First-principles data

compound  space group  functional  electron Drude lifetime τD at T = 300 K from r2SCAN, with spin–orbit correction if any [fs]  electrical resistivity due to phonon scattering at 77 K in the Ziman approximation, using r2SCAN with any correction for spin-orbit interaction [μΩ-cm]  bare plasma frequency from the r2SCAN functional, after any correction for spin-orbit effects [eV]  relative increase in electron-phonon resistivity with temperature at 300 K in r²SCAN (spin-orbit correction included, if any) [% per K]  maximum-to-minimum directional resistivity ratio  phonon-limited electrical resistivity at 300 K in the lowest-resistivity direction [μΩ-cm]
Cu₂Nb  No. 191  DFT (r2SCAN)  21.5  1.21  4.84  0.373  8.72  3.97